Computed values

crystal & symmetry & functional & computed HOMO-LUMO gap [eV] & largest local spin magnetic moment μ_spin [Bohr magnetons] \\
\hline
orthorhombic MgVO3 & Cmcm & r2SCAN0 & 5.311 & 0.798 \\